Computed values

PET-OMAD-S (machine-learned potential) gives Ge3Sn3N8 (space group R3) a volume of 13.1 Å³ per atom.

PET-OMAD-S (machine-learned potential) predicts that Ga2AlAs3 (space group P3m1) has a volume of 22.8 Å³ per atom.

PET-OMat-S (machine-learned potential) predicts that magnesium nickel iron oxide (MgNiFe4O8) (space group R3m) ([11-20]–[0001] shear strain: +1.12%) has an energy relative to the unstrained cell of 0.228 meV/atom and a shear stress of 0.591 GPa.

PBE+D3 predicts that CuAu-type NaBi has a lowest optical phonon at the zone centre (negative if imaginary) of 96.13 cm⁻¹.